PtAu3 [C2/m] by HSE06 → lowest optical phonon at the zone centre (negative if imaginary) 62.66 cm⁻¹
Sc2Cu2Zn [Immm] by MACE-MPA-0 (machine-learned potential) → lowest optical phonon at the zone centre (negative if imaginary) 88.77 cm⁻¹
BiNbO4 (bismuth niobate) [Cmc21], +1% (001) biaxial strain by PBEsol → lowest optical phonon at the zone centre (negative if imaginary) -159.1 cm⁻¹, mean electronic relative permittivity 6.626, long-wavelength refractive index (mean over directions) 2.574
Mo2H [I41/amd] by PBEsol → lowest optical phonon at the zone centre (negative if imaginary) 94.88 cm⁻¹
CdAl4P4Se [R3m] by PET-OMAD-S (machine-learned potential) → lowest optical phonon at the zone centre (negative if imaginary) 42.44 cm⁻¹, mean lattice thermal conductivity at 300 K 13.16 W/(m K), lattice thermal conductivity across the c axis at 300 K 17.48 W/(m K), lattice thermal conductivity along the c axis at 300 K 4.529 W/(m K), mean lattice thermal conductivity at 300 K with a single isotope of each element 13.31 W/(m K)
ZrRuNiZn [F-43m] by HSE06 → lowest optical phonon at the zone centre (negative if imaginary) 187.1 cm⁻¹
Ti2SiGeO8 [I-4m2] by r2SCAN+D3(BJ)-ATM → lowest optical phonon at the zone centre (negative if imaginary) 130.3 cm⁻¹, mean electronic relative permittivity 5.425, long-wavelength refractive index (mean over directions) 2.329, birefringence (extraordinary less ordinary index) -0.013
SrAu4P2 [R-3m] by HISS → lowest optical phonon at the zone centre (negative if imaginary) -103.6 cm⁻¹